Computed values

| Crystal | Space group | Case | Theory | Remark | Result | measured |
|---|---|---|---|---|---|---|
| Na2HOBr | P21/m | neutral Li interstitial, 30-atom cell | r2SCAN | - | calculated largest gap near E_F 4.187 eV; calculated electronic gap between occupied and empty levels 0.000 eV | - |
| RhSbS | P2₁3 | - | PBEsol | - | calculated largest gap near E_F 0.903 eV; calculated electronic gap between occupied and empty levels 0.903 eV | - |
| PtK₃H₅ | P4/mbm | Fe_Pt center, 1 of 4 replaced | r2SCANh | - | calculated largest gap near E_F 2.702 eV; calculated electronic gap between occupied and empty levels 2.702 eV; net μ_spin per cell 2 Bohr magnetons; maximum local spin moment 2.040 Bohr magnetons | - |
| SnNiSc(1 0 0) | Pnma | 13.2-Å-thick slab | LDA | - | vacuum work function 4.23 eV | - |
| PtAu | Cmmm | (100) surface, 5.6 Å film | HSE06 | - | calculated band-gap energy 0.00 eV | bulk Au0.5Pt0.5 (alloy): band gap = 0 eV (metallic, no gap) |
| ZnCd₅Se₃Te₃ | P3m1 | V_Te (q = 0) center (site 1 of 3), 36-atom supercell, referenced to the pure elements | r2SCAN+D3(BJ) | - | formation energy 2.50 eV | - |
| Bi₃Te₄ | - | I_Te center (6-fold site) in a sheet, dopant: I, 6.25% | MS1 | - | vacuum work function 4.39 eV | - |
| Sc3AlO | Pm-3m | Zn substituting for Al, 1 in 8 | PET-MAD-S 1.6 (machine-learned potential) | - | ΔE_sub 0.42 eV | - |
| Pd7Au5 | C2/m | (100) surface, 6.4 Å film | PBEsol | doubtful: the average over energy may be far from the value at the Fermi level itself, and can even change the other way | electronic DOS in a window of about ±0.2 eV centered on the Fermi energy 1.466 states/eV per atom | - |
| Ca3Sn | P63/m | (10-11) surface, 12.4 Å film | r2SCAN | - | ⟨d_NN⟩ 3.217 Å; geometric slab thickness excluding atomic radii 12.32 Å; shortest interatomic distance d_min 3.135 Å | - |
| Al₂Ca₃As₄ | C2/c | Ga_Al center, 1 of 8 replaced | r2SCAN | - | a-axis lattice constant 12.98 Å; b 10.11 Å; c 6.634 Å; ⟨d_NN⟩ (dopant site, 4-fold coordination) 2.485 Å; per-atom volume change ΔV/V_0 0.016 % | - |
| RhIr₂Cr(1 0 0) | I4̄m2 | 7.5-Å-thick slab | MS0 | doubtful: it includes the strain energy of another functional's geometry | surface energy γ 3.09 J m⁻² | - |
| ordered Sc₀.₅Al₀.₅N | Pmc2₁ | Ge_Al center, 1 of 8 replaced | PBEsol | - | ΔE_sub 3.64 eV | - |
| Co₃Ir₂ | I4/mmm | Fe_Ir center, 1 of 10 replaced | HSE06 | doubtful: it includes the strain energy of another functional's geometry | ΔE_sub -1.03 eV | - |
| ordered Mg₀.₅Hg₀.₅Se | I4̄2d | Ga_Mg center, 1 of 10 replaced | r2SCAN | - | calculated largest gap near E_F 1.051 eV; calculated electronic gap between occupied and empty levels 0.000 eV | - |
| Co₅W(101̄0) | P6̄2m | 15.1-Å-thick slab | GAM | - | magnetization M 1.03 μB/atom | - |
| Al₂Sc₄Y₆PN₁₁ | P1 | - | MS0 | - | calculated largest gap near E_F 0.799 eV; calculated electronic gap between occupied and empty levels 0.799 eV | - |
| YAsTe(0 0 1) | Pnma | 8.0-Å-thick slab | PBEsol | - | vacuum work function 4.82 eV | - |
| Al₂FeRu | Fm3̄m | Pb_Al center, 1 of 16 replaced | MS-B86bl | doubtful: it includes the strain energy of another functional's geometry | ΔE_sub 2.07 eV | - |
| ZrPd4Zn5 | P4/mmm | neutral Zr vacancy, 40-atom cell, from the pure elements | TM | doubtful: it includes the strain energy of another functional's geometry | formation energy 2.67 eV | - |
| CaMgS2O8 | P-3m1 | Au substituting for Mg, 1 in 6 | r2SCAN | - | a-axis lattice constant 5.100 Å; c 6.739 Å; ⟨d_NN⟩ (dopant site, 6-fold coordination) 2.286 Å; per-atom volume change ΔV/V_0 2.419 % | - |
| InRhZr | Amm2 | - | r2SCAN | - | mean atomic volume 18.7 Å^3/atom | - |
| Cd2Zn2S3Te | R3m | (11-20) surface, 10.1 Å film | HSE06 | - | electron affinity (EA) 3.65 eV | - |
| Sc₄Y₅Mg(1 1 0) | P4/mmm | 9.7-Å-thick slab | MACE-MPA-0 (machine-learned potential) | - | surface energy γ 0.85 J m⁻² | - |